Simulation summary

| crystal | space group | case | functional | result |
|---|---|---|---|---|
| α-manganese(IV) fluoride | - | (211) face, terminated by F over F and 3 F | r2SCAN+U | displacement of surface fluorine atoms away from the middle of the slab 0.18 Å |
| chalcopyrite ZnSnN2 | I-42d | (101) surface, ending in half a plane of N over Zn, N and Sn | r²SCAN | displacement of surface nitrogen atoms away from the middle of the slab -0.06 Å |
| C16 Zr₂Ni | - | (110) face, terminated by half a layer of Zr over Zr | r²SCAN | displacement of surface zirconium atoms away from the middle of the slab -0.35 Å |
| ZrNiGa₂ | I4mm, No. 107 | (110) face, terminated by half a layer of Ni₂Ga₄ over Zr | r²SCAN | displacement of surface nickel atoms away from the middle of the slab -0.42 Å; displacement of surface gallium atoms away from the middle of the slab -0.11 Å |
| magnetite (triiron tetraoxide) | Fd3̄m, No. 227 | (110) face, terminated by half a layer of FeO₂ over Fe₂O₂ | r²SCAN | displacement of surface iron atoms away from the middle of the slab -0.19 Å |
| Sc₄RhPt₂Zn | R3̄m, No. 166 | (0001) face, terminated by half a layer of Zn over Sc | r²SCAN | displacement of surface zinc atoms away from the middle of the slab -0.15 Å |
| CaCr₂Al₂₀ | Fd3̄m, No. 227 | (110) face, terminated by half a layer of CrAl over 2 Al | r²SCAN | displacement of surface aluminum atoms away from the middle of the slab -0.29 Å; displacement of surface chromium atoms away from the middle of the slab 0.00 Å |
| β-Sn2P2O7 | P-1 | (001) surface, ending in Sn over O | r²SCAN | displacement of surface tin atoms away from the middle of the slab -0.49 Å |
| TlSnPS₄ | Pna2₁, No. 33 | (010) face, terminated by Tl (out of TlPS) over S, S, PS (out of TlPS), Sn, S, S, Sn, TlPS, S, S, S, S, TlPS and Sn | r2SCAN+rVV10 | displacement of surface thallium atoms away from the middle of the slab -0.29 Å |
| La₃FeO₇ | Cmcm, No. 63 | (001) face, terminated by half a layer of LaFe over 2 O | r²SCAN | displacement of surface iron atoms away from the middle of the slab -1.74 Å; displacement of surface lanthanum atoms away from the middle of the slab -0.96 Å |
| double perovskite Sr₂SmSbO₆ | - | (010) face, terminated by O over O and SrO | r²SCAN | displacement of surface oxygen atoms away from the middle of the slab -0.39 Å |
| FeC₆H₂O₄N₂·2H₂O | P1̄, No. 2 | (100) face, terminated by H (out of H₂O) over HO (out of H₂O) and O | r2SCAN+rVV10 | displacement of surface hydrogen atoms away from the middle of the slab 0.11 Å |